| formula | case | method | remark | result |
|---|---|---|---|---|
| low-density amorphous structure of InGaZnO₄ at 4.75 grams per cubic centimetre | 24 Zn atoms, melt-quench model no. 2, without defects | LAK on r²SCAN geometries | such values missed their lab check; a learned potential made the glass | mean size of the quadrupole coupling C_Q of ⁶⁷Zn (over all) 29.4 MHz; mean size of the quadrupole coupling C_Q of ⁶⁷Zn (over the 4 bonded to 3 O) 53.2 MHz; mean size of the quadrupole coupling C_Q of ⁶⁷Zn (over the 18 bonded to 4 O) 24.8 MHz |
| In-Ga-Zn oxide (amorphous, 4:2:3 metal atomic ratio) | 24 Zn atoms, melt-quench model no. 4, without defects | LAK on r²SCAN geometries | such values missed their lab check; a learned potential made the glass | mean size of the quadrupole coupling C_Q of ⁶⁷Zn (over all) 23.1 MHz; mean size of the quadrupole coupling C_Q of ⁶⁷Zn (over the 20 bonded to 4 O) 24.2 MHz; mean size of the quadrupole coupling C_Q of ⁶⁷Zn (over the 4 bonded to 5 O) 17.4 MHz |